Co2Pd2Pt (space group I4/mmm) by r2SCAN meta-GGA -> formation energy -0.07 eV per atom
Ga3Tl2Li3K4F18 (space group P-3m1) by r2SCAN meta-GGA -> formation energy -2.94 eV per atom